First-principles data

We ran r2SCAN+rVV10 on polar orthorhombic (Pca21) HfO2 with Mg on 3.12% of the cation sites and compensating vacancies on 1.56% of the O sites ((111) film at -1% biaxial strain, one quasi-random Hf31MgO63 cell, uniform polarization reversal with the polar and spacer layers swapping roles) (remark: this method missed its lab check; another path to the same state is lower; real films switch at far lower fields) and found that its forward-switching intrinsic Ec, from the steepest gradient of the energy–polarization path is 14.7 MV/cm and its ideal coercive field from the steepest point of the switching energy profile, backward is 11.2 MV/cm. We ran rev-vdW-DF2//r2SCAN+rVV10 on Ta(NMe2)5 adsorbed on bare MgO(100) (undissociated, 0.71 molecules/nm²) (remark: not checked against measurements) and found that its binding energy to the surface (negative if bound) is -0.71 eV. We ran r2SCAN+rVV10 on the reaction H* + H* → H2(g) (recombinative desorption; both atoms leave one Ge atom) with both atoms from the first of two neighbouring top atoms that aren't dimerised (GeH-H and GeH-H) on H-covered Si(001)-2×1, with its top three layers of Ge (periodic surface cell, 2.36 nm²) and found that its ZPE contribution to the activation energy is -0.12 eV and its ZPE contribution to the reaction energy, taken to the separated products is -0.13 eV. We ran ωB97M-V//ωB97X-D3(BJ) on gaseous Mg(SMe)2 (name: bis(methanethiolato)magnesium) and found that its proportion of S 3p character in the vertically ionised molecular orbital is 92 %, its proportion of H 1s character in the vertically ionised molecular orbital is 5 % and its r_rms (ionized orbital, vertical ionization) is 1.4 Å. We ran transition-state theory on rev-vdW-DF2//r2SCAN+rVV10 on the reaction PH3(g) + H* → PH2* + H2(g) (exchange with a surface group; the two bonds swap partners) at a surface Ge atom on H-covered Ge(111) (1.25 nm² cell) (remark: not checked against measurements) and found that its lg(r/s⁻¹) per free surface site, gas → TS, 1 Torr, 300 °C is -11.5, its lg(r/s⁻¹) per free surface site, gas → TS, 1 Torr, 400 °C is -9.3 and its lg(r/s⁻¹) per free surface site, gas → TS, 1 Torr, 500 °C is -7.6. When an interstitial H solute at the symmetric Σ5 (310) grain boundary with tilt axis [001] in CsCl-structure NiAl (1.29 solute atoms/nm²) is calculated with LAK + Landauer transport (remark: the same calculation in r2SCAN missed its lab check on pure metals' clean boundaries), the impurity-induced excess boundary resistance (resistance × area) is 0.025 fΩ m², the resistance-area product is 0.619 fΩ m², the ⟨R⟩, average electron reflection probability is 38.2 % and the G/A (Landauer) is 0.6167 ×10¹⁵ S/m². We ran r2SCAN + Boltzmann transport with a constant mean free path on CuBi [Pmma] (structure optimized with r2SCAN, axes chosen so that c > a > b) (remark: this method missed its lab check; without dispersion, so weakly bound layers or chains may lie too far apart; the bands' parts of the mean Hall coefficient nearly cancel, so unequal scattering could change even its sign; so anisotropic that a polycrystal's value can lie far from the mean) and found that its apparent carrier conc. n_Hall at 295 K (from magnitude of avg. RH) is 8.21 ×10²² cm⁻³ and its μH/λ at 295 K (mean free path λ in nm) is 0.390 cm²/(V s). We ran rev-vdW-DF2 on interstitial Fe inside the layer in free-standing monolayer 2H-MoTe2 (remark: such values missed their lab check) and found that its double donor level (2+/+) above Ev is -0.54 eV, its double donor level (2+/+) below Ec is 1.65 eV, its ε(+2/+1) − E_vac is -5.62 eV, its donor level (+/0) above Ev is 0.37 eV, its donor level (+/0) below Ec is 0.74 eV and its ε(+1/0) − E_vac is -4.71 eV. We ran HSE06 on r2SCAN geometries on an O atom (bonded to 2 In and 2 Zn at 2.04 to 2.17 Å) in amorphous indium gallium zinc oxide with an atomic ratio of In:Ga:Zn = 5:1:3 (quenched, defect-free, sample ID 2) (remark: such values missed their lab check; a learned potential made the glass) and found that its ¹⁷O C_Q is 2.69 MHz. We ran ωB97M(2)//PBE0-D3(BJ) on the gas-phase reaction BEt3 → BHEt2 + C2H4 (remark: not checked against measurements) and found that its ΔH_298K for the reaction is 138.8 kJ/mol. We ran PBEsol on rescaled r2SCAN geometries (VASP) on Ti on Ga's site at the intrinsic stacking fault on (111) in GaAs [F-43m] (charge +1) (remark: not checked against measurements; uncertain by about 0.005 eV from the potential step across the fault) and found that its dopant segregation energy at the site closest to the fault plane, taken from the side of the polar fault with the lower dopant energy, negative values meaning segregation is favored is -0.117 eV. When a Zn atom (bonded to 4 O; 2.64 Å from the defect) at interstitial H (charge +1; as a hydroxyl; nearest metals Ga at 2.5 Å, Ga at 2.5 Å, Zn at 2.6 Å, Zn at 2.9 Å and Ga at 3.1 Å) in a-Ga-Zn-O (cation ratio Ga:Zn = 5:1) is calculated with LAK on r2SCAN geometries (remark: such values missed their lab check; a learned potential made the glass), the ⁶⁷Zn C_Q is -17.4 MHz. We ran HSE06 hybrid DFT on a nearest-neighbor C_{O}–V_{O} pair in corundum (Al₂O₃) (charge +1, spin 1/2, about C1 symmetry, nucleus: Al with 4 O at 1.77 to 2.03 Å and 1 C at 1.87 Å, 1.87 Å from the atom with the most spin) (remark: the isotropic part lacks core polarization) and found that its isotropic component of the aluminum-27 hyperfine interaction is -30.8 MHz and its axial hyperfine coupling constant b of ²⁷Al with A∥ = a + 2b is 2.86 MHz. When a Cl atom (bonded to Zr, and to Si of the surface; one of 2 alike) of intact adsorbed ZrCl4 on uncovered (111) face of CoSi₂ with a terminal silicon–cobalt–silicon trilayer (at a coverage of 0.91/nm²) is calculated with r2SCAN ΔSCF on r2SCAN+rVV10 geometries (remark: its lab check passed, but had no case like this; at best metastable, as a reacted form is lower), the binding energy of the Cl 2p3/2 photoemission line (zero at the Fermi level, calibrated using one measured line) is 198.76 eV. We ran HSE06-D3(BJ)//r2SCAN+rVV10 on the reaction O-H* + MoCl5 → O-MoCl4* + HCl at a full inhibitor layer of methanesulfonic acid (bound by MeSO3H + OH* → CH3SO3* + H2O; 3.4 per nm²) on non-crystalline SiO₂ with 4.1 surface OH groups per square nanometer (simulation cell cross-section 1.45 nm²) (remark: not checked against measurements; one patch of a glass that a learned potential made; the slab has a lower form) and found that its energy change of reaction from isolated reactants to adsorbed products is 1.69 eV and its reaction energy from the separated reactants to the separated products is 1.12 eV. We ran PBE0-D3(BJ)/SMD//B3LYP-D4 on the aqueous cleavage of the Sb-O bond of Sb(OH)2-OSb(OH)2 (a cluster model of the native oxide of a III-V compound of Sb) by HF (microsolvated by 3 extra waters, 1 mol/L etchant, associative route) (remark: this method missed its lab check; in ωB97M-V/SMD it lies below a neighboring minimum, so is no barrier from that side) and found that its free energy of TS1 with respect to the isolated reactants at 25 °C (Sb–F formation with 2 H transfers) is 22.5 kJ/mol. We ran binary-encounter-Bethe (BEB) theory on Hartree-Fock orbitals with an ωB97M-V threshold on gaseous NS (name: nitrogen monosulfide) (remark: not checked against measurements) and found that its Maxwellian-averaged ionization rate coefficient at an electron temperature of 2 eV is 1.4e-16 m³/s, its Maxwellian-averaged ionization rate coefficient at an electron temperature of 3 eV is 1e-15 m³/s, its Maxwellian-averaged ionization rate coefficient at an electron temperature of 5 eV is 6.3e-15 m³/s and its Maxwellian-averaged ionization rate coefficient at an electron temperature of 10 eV is 3.2e-14 m³/s. We ran rev-vdW-DF2 on the MoSSe/MoSe₂ van der Waals bilayer (AbA BcB, upper layer ordered Se-Mo-S from the interface) (bottom-up stacking notation, uppercase anions, strained into a commensurate 1×1 cell) (remark: not checked against measurements) and found that its dipole potential step (upper vacuum relative to lower vacuum) is -786.9 mV, its interlayer shear phonon frequency with the layers treated as rigid is 18.2 cm^-1 and its ω_LBM (rigid layers) is 30.8 cm^-1. We ran DFT (PBEsol) on zinc at the Σ5 (210)[001] symmetric tilt grain boundary in fcc copper (one segregated atom for every 0.86 nm² of boundary) (remark: the same calculation in r2SCAN missed its lab check) and found that its lowest segregation energy, referenced to a substitutional site in bulk Cu (negative values favour segregation) is -0.17 eV. We ran r2SCAN meta-GGA on Mn substituting for Ru at the Σ5 (310)[001] symmetric tilt grain boundary in RuAl with the CsCl structure (most stable site, solute coverage of 1 atom per 0.84 nm²) and found that its closest Mn-Al separation at the solute atom is 2.47 Å, its closest Mn-Ru separation at the solute atom is 2.51 Å, its Bader charge on the Mn solute atom is 0.46 e, its atomic magnetic moment of the Mn solute, Hirshfeld partitioning is 3.75 μB and its Mn solute Voronoi volume is 16.0 Å^3. We ran optB88-vdW//rev-vdW-DF2 on SiH₃Cl on the silicon-terminated (021) surface of C49-phase TiSi₂ (lattice parameters a < c < b) (remark: the same calculation in rev-vdW-DF2 missed its lab check) and found that its ΔE_ads (negative for stable adsorption) is -0.39 eV and its energy of formation from SiH₄(g), HCl(g) and H₂(g) is -1.18 eV. When an isolated Mo adatom on W(110) with 25% Mn in the top layer is calculated with DFT (PBEsol) (remark: the same calculation in r2SCAN+rVV10 missed its lab check on metal adatoms; the added element's arrangement is assumed), the energy change on adsorbing an isolated atom on the surface (negative if bound) is -6.570 eV. We ran HSE06 hybrid DFT on interstitial F in bixbyite In2O3 [Ia-3] (charge 0, spin 1/2, about C1 symmetry, nucleus: In with 6 O at 2.16 to 2.26 Å and 1 F at 2.17 Å, 2.17 Å from the atom with the most spin) and found that its ¹¹⁵In nuclear quadrupole coupling constant is -105 MHz, its quadrupolar asymmetry parameter ηQ is 0.56, its net spin within the atom's Voronoi cell is -0.004 electrons, its s contribution to the site's PAW-sphere spin magnetisation is -0.003 electrons and its p contribution to the site's PAW-sphere spin magnetisation is -0.004 electrons. We ran PBE0-D3(BJ) on the gas-phase reaction [Y(NHtBu)3]2 → 2 Y(NHtBu)3 (remark: not checked against measurements) and found that its 298 K dissociation enthalpy is 255.2 kJ/mol and its reaction entropy ΔSr (298 K, 1 bar) is 199 J/(mol K).